{"compound": "4H-SiC", "space_group": "P6₃mc, #186", "system": "vacancy-mediated N diffusion on the Si sublattice, path: the lowest for long-range travel within one plane, charge -2", "method": "r²SCAN", "remark": "the supercell may bias an open shell's anisotropy; not checked against measurements", "rate of change of the diffusion barrier with equibiaxial tensile strain in the (001) plane [meV/%]": 25, "lowest (signed) strain coefficient of the migration energy among orientations, under uniaxial tension along [100] [meV/%]": -87, "max. dE_m/dε over orientations (uniaxial stress ∥ [100], tensile ε > 0) [meV/%]": 137}
{"compound": "rock-salt MgO", "system": "vacancy-mediated C diffusion on the O sublattice, path: the lowest for long-range travel, charge 0", "method": "r²SCAN", "remark": "a change of spin could lower the barrier; the supercell may bias an open shell's anisotropy; not checked against measurements", "rate of change of the diffusion barrier with equibiaxial tensile strain in the (001) plane, lowest value over orientations [meV/%]": -186, "dE_m/dε for in-plane biaxial strain, (001) plane (ε > 0 in tension, max. over orientations) [meV/%]": -99, "lowest (signed) strain coefficient of the migration energy among orientations, under uniaxial tension along [110] [meV/%]": -147, "max. dE_m/dε over orientations (uniaxial stress ∥ [110], tensile ε > 0) [meV/%]": -19}
{"compound": "sapphire (Al₂O₃)", "system": "interstitial Ag diffusion, path: the lowest for long-range travel, charge +2", "method": "HSE06", "remark": "a rival form or path lies close; the supercell may bias an open shell's anisotropy; not checked against measurements", "rate of change of the diffusion barrier with equibiaxial tensile strain in the (001) plane [meV/%]": 9, "lowest (signed) strain coefficient of the migration energy among orientations, under uniaxial tension along [100] [meV/%]": -27, "max. dE_m/dε over orientations (uniaxial stress ∥ [100], tensile ε > 0) [meV/%]": 63}
{"compound": "β-Ga₂O₃", "system": "interstitial Mn diffusion, path: the lowest for long-range travel along one line, charge +3", "method": "r²SCAN", "remark": "a rival form or path lies close; the supercell may bias an open shell's anisotropy; not checked against measurements", "rate of change of the diffusion barrier with equibiaxial tensile strain in the (001) plane [meV/%]": -10, "strain coefficient of the migration energy under uniaxial tension along [100] [meV/%]": 13}
{"compound": "anatase TiO2", "space_group": "I41/amd", "system": "Mn migration by the interstitial mechanism, path: the lowest for long-range travel, charge +3", "method": "HSE06", "remark": "the supercell may bias an open shell's anisotropy; not checked against measurements", "rate of change of the diffusion barrier with equibiaxial tensile strain in the (001) plane [meV/%]": 44, "lowest (signed) strain coefficient of the migration energy among orientations, under uniaxial tension along [100] [meV/%]": -55, "max. dE_m/dε over orientations (uniaxial stress ∥ [100], tensile ε > 0) [meV/%]": 90}
{"compound": "wurtzite ZnO", "space_group": "P6₃mc, #186", "system": "interstitial Cr diffusion, path: the lowest for long-range travel within one plane, charge +3", "method": "HSE06", "remark": "the supercell may bias an open shell's anisotropy; not checked against measurements", "rate of change of the diffusion barrier with equibiaxial tensile strain in the (001) plane [meV/%]": -8, "lowest (signed) strain coefficient of the migration energy among orientations, under uniaxial tension along [100] [meV/%]": -40, "max. dE_m/dε over orientations (uniaxial stress ∥ [100], tensile ε > 0) [meV/%]": 23}
{"compound": "wurtzite GaN", "space_group": "P6₃mc, #186", "system": "interstitial W diffusion, path: the lowest for long-range travel within one plane, charge +3", "method": "DD-r2SCAN", "remark": "the supercell may bias an open shell's anisotropy; not checked against measurements", "rate of change of the diffusion barrier with equibiaxial tensile strain in the (001) plane [meV/%]": -45, "lowest (signed) strain coefficient of the migration energy among orientations, under uniaxial tension along [100] [meV/%]": -73, "max. dE_m/dε over orientations (uniaxial stress ∥ [100], tensile ε > 0) [meV/%]": 49}
{"compound": "ordered Hf₀.₅Zr₀.₅O₂", "space_group": "Pc, #7", "system": "interstitial Mn diffusion, an ordered alloy, path: the lowest for long-range travel along one line, charge 0", "method": "HSE06", "remark": "a change of spin could lower the barrier; a rival form or path lies close; the supercell may bias an open shell's anisotropy; not checked against measurements", "rate of change of the diffusion barrier with equibiaxial tensile strain in the (001) plane [meV/%]": -159, "strain coefficient of the migration energy under uniaxial tension along [100] [meV/%]": -54}